{"compound": "tetragonal AgNi₂Ti₂", "space_group": "P4/mbm, tetragonal", "system": "tantalum-on-titanium substitution (TaTi), sublattice concentration 1/12", "method": "r²SCAN", "a-axis lattice constant [Å]": 6.929, "unit cell dimension c [Å]": 2.951, "mean dopant–neighbour distance over the 6 closest atoms [Å]": 2.536, "volumetric strain based on volume per atom [%]": 0.423}
{"compound": "Pb2SSe", "space_group": "Cmmm", "system": "Sn substituting for Pb (next to 2 S and 4 Se), 6.25% Sn", "method": "HSE", "a-axis lattice constant [Å]": 8.583, "b-axis length [Å]": 12.13, "unit cell dimension c [Å]": 8.568, "mean dopant–neighbour distance over the 6 closest atoms [Å]": 2.997, "volumetric strain based on volume per atom [%]": -0.314}
{"compound": "Cs3Li3As2", "space_group": "R-3m", "system": "S substituting for As, 1 in 8", "method": "GGA-PBEsol", "a-axis lattice constant [Å]": 6.382, "unit cell dimension c [Å]": 22.18, "volumetric strain based on volume per atom [%]": -0.497}
{"compound": "monoclinic Al₃Co₃Cu", "space_group": "Cm, monoclinic", "method": "GGA-PBEsol", "remark": "doubtful", "a-axis lattice constant [Å]": 4.591, "b-axis length [Å]": 2.656, "unit cell dimension c [Å]": 14.19, "crystallographic density D_x [g/cm3]": 6.204, "average nearest-neighbor distance [Å]": 2.453, "avg. distance from Co to its 12 NNs [Å]": 2.553}